First-principles data

crystal, space group, functional, remark, result
NaAuThTe3, Cmcm, r²SCAN+rVV10, -, barycentre of the filled part of the Te 5s band referenced to the valence band edge Ev -10.92 eV; electron occupation of the 5p subshell per tellurium atom 4.5; barycentre of the filled part of the Te 5p band referenced to the valence band edge Ev -2.38 eV
Zr₂CoNi, "P1̄, no. 2", r2SCAN, "metallic, and in good metals electrons carry most of the heat", Pugh ratio (K/G) 4.93; longitudinal sound velocity 4.93 km s⁻¹; transverse elastic wave velocity vt 1.97 km s⁻¹; mean acoustic wave velocity 2.23 km s⁻¹; Debye temperature TD 262 K; amorphous limit of the lattice thermal conductivity 0.77 W/mK
Hf₂NiRhCu₂Al₂, "P4̄m2, no. 115", r2SCAN, -, "intraband plasma frequency 3.84 eV; vF,rms 3.94 ×10⁵ m/s; interconnect figure of merit ρλ 13.8 ×10⁻¹⁶ Ω m²; lowest plasma frequency ωp 3.78 eV; highest plasma frequency ωp in any direction 3.95 eV; ρλ product along the best axis 13.6 ×10⁻¹⁶ Ω m²"
LaMg8Pd4, I4/mmm, r2SCAN, -, lightness in the CIE L*a*b* color space 86; CIELAB a* 0.00; CIELAB b* 12; chroma C* 12
TiV₂Te₆, "C2/m, no. 12", r²SCAN+rVV10, -, electron occupation of the 5p subshell per tellurium atom 4.3; band center ε_5p − EF of occupied Te states -2.67 eV
Mg₂Pd₈Bi, "Immm, no. 71", r2SCAN, -, palladium 4d density of states at the Fermi energy per eV per palladium atom 0.24; bismuth 6s density of states at the Fermi energy per eV per bismuth atom 0.060; bismuth 6p density of states at the Fermi energy per eV per bismuth atom 0.52
CeRh₂Sn₂, "P4/nmm, no. 129", r2SCAN, -, largest local spin moment inside an integration sphere 1.01 Bohr magnetons
Ti₈WGa₂, "C2/m, no. 12", r2SCAN, -, D(EF) 0.84 per eV per atom